DFT results

Calculations on K2TeBr4 (I4/mmm) with PBEsol+D3 yield a bulk modulus of 13 GPa.
Calculations on ordered Sn0.2Ge0.8S0.4Te0.6(11-20) surface (R3m) (8.1 Å film) with SOGGA yield an ionization energy of 4.75 eV.
With DFT (PBEsol), we obtain for Si2PN (P2/m) a volume of 16.3 Å3/atom.
Calculations on zinc incorporated on the indium sublattice (Zn(In)) (3-fold site) in In5Ba3 (P63/mmc) (1 in 20) with HSE06 hybrid DFT yield a substitutional energy of 0.61 eV.
Calculations on tin incorporated on the germanium sublattice (Sn(Ge)) (next to 3 Cu and 6 Sc) in CuScGe (P31m) (1 in 9) with r²SCAN+SOC (remark: doubtful: it includes the strain energy of another functional's geometry) yield a substitutional energy of 0.95 eV.
With mBEEF, we obtain for Cd substituting for In in Ba5InSi2 (Fmmm) (1 in 4) (remark: doubtful: it includes the strain energy of another functional's geometry) a substitutional energy of 0.47 eV.
Calculations on PtNp(010) surface (Cmcm) (5.1 Å film) with r2SCAN meta-GGA (remark: doubtful: the cells may be in different spin or electronic states, so their differences needn't come from the stated change) yield a net magnetic moment μ of 2.20 μ_B/atom.
With r2SCAN meta-GGA, we obtain for Be8Se7O (P3m1) a strong-absorption onset (α = 10 μm⁻¹) of 4.798 eV, a reflectance at 589 nm of 18.41 %, an index of refraction n for 589 nm light of 2.503, an extinction coefficient k at 589 nm of 0.000, an index of refraction n for 193 nm light of 3.655 and an extinction coefficient k at 193 nm of 1.996.
With r2SCAN meta-GGA, we obtain for Zr substituting for Ti in Cs2TlTiCl6 (Fm-3m) (1 in 4) a total spin magnetic moment of the cell of 4 Bohr magnetons and a max. atomic spin moment ms of 1.132 Bohr magnetons.
With DFT (PBEsol), we obtain for GaRh5Sc2B2 (P4/mbm) an electronic density of states near the Fermi level (within about 0.4 eV) of 0.303 states/eV per atom.
Calculations on Ag substituting for Pt (next to 11 Fe and 1 Mn) in MnFe8Pt3 (P2/m) (1 in 6) with HSE06 hybrid DFT (remark: not the ground state) yield an electronic density of states near the Fermi level (within about 0.4 eV) of 0.318 states/eV per atom, a spin polarization ratio near the Fermi energy of -49.94 %, a total spin magnetic moment of the cell of 59.04 Bohr magnetons and a max. atomic spin moment ms of 3.978 Bohr magnetons.
With r²SCAN+D3(BJ)+SOC, we obtain for Zn2IrTa(100) surface (I-4m2) (6.3 Å film) a computed VBM–CBM gap of 0.00 eV.